We ran r²SCAN with HSE06 band edges on Zr on Ba's site in Ba4Zr3O10 in I4/mmm (site 4e at 0 0 0.3) (remark: further charges may be stable) and found that its (0/+2) charge transition level below the CBM is 0.11 eV. We ran DD-RSH-CAM on a substitutional Nb impurity at the Ti site (Nb_Ti) in hexagonal BTO (site 2a at 0 0 0) (remark: further charges may be stable; The perfect crystal gains by a distortion that a defect or a carrier set off in another calculation, so it is probably unstable at 0 K, and these numbers are for the undistorted form) and found that its (0/+1) charge transition level below the CBM is 0.17 eV. We ran DD-RSH-CAM on a vacancy on the O sublattice (V_O) in ordered Ba0.875Sr0.125TiO3 in I4mm, No. 107 (site 8d at 0.25 0 0.87) (remark: further charges may be stable; By its imaginary polar vibration the perfect crystal would distort at 0 K, and these numbers are for the undistorted form) and found that its (+1/+2) charge transition level below the CBM is 0.63 eV. We ran r²SCAN+rVV10 with HSE06 band edges on a substitutional F impurity at the Te site (F_Te) in Ba2OTe in P4/nmm, No. 129 and found that its (0/+1) charge transition level below the CBM is 0.21 eV. When a vacancy on the As sublattice (V_As) in boron subarsenide (B6As) is calculated with r²SCAN with HSE06 band edges (remark: further charges may be stable), the (-1/0) charge transition level below the CBM is 0.85 eV and the (-2/-1) charge transition level below the CBM is 0.33 eV. When a native Zn interstitial (Zn_i) in WZn2O4 in C2/c, No. 15 is calculated with r²SCAN with HSE06 band edges (remark: further charges may be stable), the (0/+2) charge transition level below the CBM is 0.70 eV. When Fe on Al's site in Bi2Al4O9 in Pbam (site 4e at 0 0 0.26) is calculated with r²SCAN with HSE06 band edges, the (-1/0) charge transition level below the CBM is 0.43 eV. When a substitutional F impurity at the O site (F_O) in double perovskite NbDySr2O6 (site 4e at 0.18 0.02 0.27) is calculated with r²SCAN with HSE06 band edges (remark: further charges may be stable; 4f levels left out), the (0/+1) charge transition level below the CBM is 0.50 eV. When a substitutional Fe impurity at the Mg site (Fe_Mg) in 1:2 ordered perovskite barium magnesium tantalate is calculated with r²SCAN with HSE06 band edges (remark: further charges may be stable), the (-1/0) charge transition level below the CBM is 0.36 eV. When a substitutional Ti impurity at the vanadium site (Ti_V) in alpha-vanadium(V) oxide in Pmmn, No. 59 is calculated with r²SCAN+rVV10 with HSE06 band edges, the (+1/+2) charge transition level below the CBM is 1.97 eV. When a substitutional Mn impurity at the Si site (Mn_Si) in BaSi6ON8 in Imm2, No. 44 (site 8e at 0.2 0.34 0.97) is calculated with r²SCAN with HSE06 band edges, the (-3/-2) charge transition level below the CBM is 0.22 eV. We ran r²SCAN with HSE06 band edges on Zr on Sc's site in wolframite-type ScNbO4 in P2/c (remark: further charges may be stable) and found that its (0/+1) charge transition level below the CBM is 0.62 eV. When a substitutional C atom (C_P) in black phosphorus in Cmce, No. 64 is calculated with HSE06, the (-1/0) charge transition level below the CBM is 0.52 eV. When a substitutional Eu impurity at the Bi site (Eu_Bi) in bismuth orthoborate in P21/c, No. 14 is calculated with r²SCAN with HSE06 band edges, the (-2/-1) charge transition level below the CBM is 0.42 eV. When a Ta-on-Sr antisite defect (Ta_Sr) in Ta2Sr4O9 in P63/m, No. 176 (site 2b at 0 0 0) is calculated with r²SCAN with HSE06 band edges (remark: From another starting structure this defect rearranged the whole cell, so a lower form exists, its energies are upper limits, and its levels may be wrong), the (-3/-1) charge transition level below the CBM is 0.38 eV. We ran DD-RSH-CAM on a vacancy on the O sublattice (V_O) in ordered Sr0.5Ca0.5TiO3 in Pmc21, No. 26 (site 2b at 0.5 0.32 0.49) (remark: further charges may be stable) and found that its (+1/+2) charge transition level below the CBM is 0.09 eV. When a substitutional Fe impurity at the Sb site (Fe_Sb) in valentinite (antimony(III) oxide) is calculated with r²SCAN with HSE06 band edges (remark: further charges may be stable), the (-2/-1) charge transition level below the CBM is 0.25 eV. We ran r²SCAN with HSE06 band edges on F on O's site in Li3NbO4 in I-43m (site 24g at 0.12 0.12 0.64) and found that its (0/+1) charge transition level below the CBM is 0.88 eV and its (-1/0) charge transition level below the CBM is 0.58 eV. We ran r²SCAN with HSE06 band edges on a substitutional Mo impurity at the As site (Mo_As) in Mg2AsN3 in Cmc21, No. 36 and found that its (-1/0) charge transition level below the CBM is 0.19 eV. When a substitutional W impurity at the Sb site (W_Sb) in weberite calcium pyroantimonate (site 4b at 0 0 0.5) is calculated with DD-RSH-CAM (remark: further charges may be stable), the (0/+1) charge transition level below the CBM is 1.25 eV. When F on O's site in Bi2MgO4 in C2/m (site 4i at 0.38 0 0.55) is calculated with r²SCAN with HSE06 band edges, the (-1/0) charge transition level below the CBM is 0.08 eV. We ran DD-RSH-CAM on interstitial H in Ag2Ti4O9 in C2/m and found that its (-1/0) charge transition level below the CBM is 0.22 eV. We ran r²SCAN with HSE06 band edges on a substitutional S impurity at the N site (S_N) in beta-germanium(IV) nitride in P63/m, No. 176 (site 6h at 0.33 0.3 0.25) (remark: further charges may be stable) and found that its (0/+1) charge transition level below the CBM is 0.17 eV. When a substitutional Tb impurity at the Sr site (Tb_Sr) in matlockite-type strontium chlorofluoride is calculated with DD-RSH-CAM (remark: further charges may be stable; 4f levels left out), the (-1/0) charge transition level below the CBM is 0.30 eV.